Simulation summary

MoO₂Cl* → MoOCl* + O* on Mo(321) was studied in r2SCAN+rVV10//rev-vdW-DF2 (remark: the same calculation in rev-vdW-DF2 missed its lab check), where its activation energy (Ea) relative to the adsorbed reactant state equals 0.38 eV.
CH₂CHCHC* → CHCHCHC* + H* on Rh(111) was studied in RPBE//rev-vdW-DF2, where its activation energy (Ea) relative to the adsorbed reactant state equals 0.76 eV.
Within optB88-vdW//rev-vdW-DF2, CHCHCHCO* → CCHCHCO* + H* on Ru(0001) (remark: the same calculation in rev-vdW-DF2 missed its lab check) is found to have an activation energy (Ea) relative to the adsorbed reactant state of 0.29 eV.
Within r2SCAN+rVV10//rev-vdW-DF2, the reaction Ir(cod)(Cp)* → Ir(cyclo[CCHCHCHCH])(cod)* + H* on Ir(111) (cod: 1,5-cyclooctadiene) (remark: the same calculation in rev-vdW-DF2 missed its lab check; the barrier may be too low, as DFT didn't follow the whole path) is found to have an activation energy (Ea) relative to the adsorbed reactant state of 0.00 eV and a transition-state energy referenced to the vapour-phase reactant of -1.56 eV.
the dissociation of adsorbed CH₂NCH into adsorbed CHNCH and H on the Al/Co-terminated CoAl(110) surface was studied in RPBE//rev-vdW-DF2, where its activation energy (Ea) relative to the adsorbed reactant state equals 0.82 eV.